Calculated properties

[r2SCAN on HSE06 geometries] diamond (carbon), substitutional Li, charge 0, spin 3/2, about C3v symmetry, nucleus: C with 4 C at 1.53 to 1.55 Å, 2.33 Å from the atom with the most spin, mean of 3 alike (remark: in a test radical the isotropic part was over 25% off the all-electron value): ¹³C isotropic hyperfine parameter a_iso = 12.4 MHz, b(¹³C) (where A∥ = a + 2b) = 2.15 MHz
[PBEsol on HSE06 geometries] 4H-SiC in P63mc, F on C's site next to P on C's site, 4H polytype, charge +1, spin 1/2, on the quasi-cubic site of C and the quasi-cubic site of C, about C1 symmetry, nucleus: C with 4 Si at 1.88 to 1.89 Å, 4.95 Å from the atom with the most spin: ¹³C isotropic hyperfine parameter a_iso = 26.5 MHz, b(¹³C) (where A∥ = a + 2b) = 4.03 MHz, net spin within the atom's Voronoi cell = 0.037 electrons